First-principles data

We ran DFT-r2SCAN on a neutral Ar interstitial defect in ZrVO4 [No. 12] (supercell size: 36 atoms) and found that its net spin moment of the cell is 6 μB and its largest spin moment on one atom is 0.799 μB.
When a neutral Cd vacancy (next to 2 S and 2 Se) in Cd3Zn3S4Se2 [No. 1] (supercell size: 36 atoms) is calculated with DFT-PBEsol (remark: doubtful: the moment doesn't fit the electron count, so bands are partly filled on this k-mesh), the net spin moment of the cell is 0.736 μB and the largest spin moment on one atom is 0.157 μB.
We ran DFT-PBEsol on substitutional B on the Ge site in Ba2GeP2 [No. 14] (substituted fraction x = 1/8) (remark: doubtful: the moment doesn't fit the electron count, so bands are partly filled on this k-mesh) and found that its net spin moment of the cell is 0.870 μB and its largest spin moment on one atom is 0.058 μB.
When Ag substituting for Mg in wolframite-type MgWO4 [P2/c] (1 in 4) is calculated with DFT-PBEsol (remark: doubtful: the moment doesn't fit the electron count, so bands are partly filled on this k-mesh), the net spin moment of the cell is 0.767 μB and the largest spin moment on one atom is 0.339 μB.
When substitutional As on the Ge site in nickel orthogermanate [No. 227] (substituted fraction x = 1/4) is calculated with PBEsol+U (remark: doubtful: the moment doesn't fit the electron count, so bands are partly filled on this k-mesh), the net spin moment of the cell is 15.17 μB and the largest spin moment on one atom is 1.778 μB.
When S substituting for O in UOTe [P4/nmm] (1 in 8) is calculated with DFT-r2SCAN, the net spin moment of the cell is 16.06 μB and the largest spin moment on one atom is 2.076 μB.
When a neutral Te vacancy (site 1 of 3) in W3MoS5Te3 [No. 156] (supercell size: 36 atoms) is calculated with DFT (LDA), the net spin moment of the cell is 0.002 μB and the largest spin moment on one atom is 0.001 μB.
We ran rVV10 on neutral In on the Se site (site 5 of 6) in In5Ga3Te2Se6 [No. 156] (supercell size: 48 atoms) (remark: doubtful: the moment doesn't fit the electron count, so bands are partly filled on this k-mesh) and found that its net spin moment of the cell is 0.750 μB and its largest spin moment on one atom is 0.086 μB.
We ran DFT (LDA) on a neutral In vacancy in InGa3AlN5 [Imm2] (50-atom cell) and found that its net spin moment of the cell is 3.002 μB and its largest spin moment on one atom is 0.441 μB.
We ran DFT-PBEsol on a neutral Sb vacancy in UAsSb [No. 129] (supercell size: 24 atoms) (remark: doubtful) and found that its net spin moment of the cell is 0.000 μB.
When substitutional Mn on the Ge site in Zr3GeO8 [No. 121] (substituted fraction x = 1/4) is calculated with DFT-PBEsol, the net spin moment of the cell is 3 μB and the largest spin moment on one atom is 2.381 μB.
When substitutional Co on the Si site in orthorhombic magnesium silicon nitride (substituted fraction x = 1/8) is calculated with TASK, the net spin moment of the cell is 4.997 μB and the largest spin moment on one atom is 3.098 μB.
When substitutional Mg on the Li site in LiH2AsOF6 [No. 74] (substituted fraction x = 1/4) is calculated with r2SCAN+rVV10, the net spin moment of the cell is 1 μB and the largest spin moment on one atom is 0.253 μB.
When substitutional Fe on the In site in PtIn2 [No. 225] (substituted fraction x = 1/16) is calculated with TM (remark: doubtful), the net spin moment of the cell is 2.77 μB.
We ran DFT-r2SCAN on S substituting for Cl in Sb4O5Cl2 [P21/c] (1 in 8) and found that its net spin moment of the cell is 1 μB and its largest spin moment on one atom is 0.384 μB.
When substitutional Zn on the As site in KNa2AsI6 [No. 146] (substituted fraction x = 1/4) is calculated with DFT-r2SCAN, the net spin moment of the cell is 1 μB and the largest spin moment on one atom is 0.098 μB.
When a neutral O vacancy (site 1 of 2) in Mg2FeTaO6 [No. 146] (supercell size: 40 atoms) is calculated with DFT-PBEsol (remark: not the ground state), the net spin moment of the cell is 18 μB and the largest spin moment on one atom is 3.719 μB.
We ran DFT-r2SCAN on substitutional Pd on the Ta site in double perovskite strontium aluminum tantalate (substituted fraction x = 1/4) (remark: doubtful: the moment doesn't fit the electron count, so bands are partly filled on this k-mesh) and found that its net spin moment of the cell is 0.752 μB and its largest spin moment on one atom is 0.113 μB.
We ran PBEsol+U on substitutional Cu on the Ge site in MgLa2GeO6 [No. 148] (substituted fraction x = 1/4) and found that its net spin moment of the cell is 1.001 μB and its largest spin moment on one atom is 0.727 μB.
We ran DFT-PBEsol on a neutral F interstitial in LiMnBO3 [P-6] (36-atom cell) (remark: not the ground state) and found that its net spin moment of the cell is 29 μB and its largest spin moment on one atom is 4.162 μB.
When a neutral O interstitial in NiCO5 [P1] (35-atom cell) is calculated with r2SCAN+rVV10 (remark: doubtful: a missing or small moment may come from starting with too little spin, or none), the net spin moment of the cell is 10 μB.
We ran DFT-r2SCAN on substitutional Bi on the Ta site in trirutile Ta2VO6 (substituted fraction x = 1/8) (remark: not the ground state) and found that its net spin moment of the cell is 10 μB and its largest spin moment on one atom is 1.977 μB.
We ran DFT-PBEsol on substitutional P on the S site (next to 1 Hf and 2 Sn) in a sheet of HfSnS4 (with 6.25% phosphorus) and found that its net spin moment of the cell is 1 μB and its largest spin moment on one atom is 0.445 μB.
We ran r2SCAN+rVV10 on substitutional Ta on the Zr site in zirconium tungstate [No. 31] (substituted fraction x = 1/4) (remark: doubtful: the moment doesn't fit the electron count, so bands are partly filled on this k-mesh) and found that its net spin moment of the cell is 0.750 μB and its largest spin moment on one atom is 0.185 μB.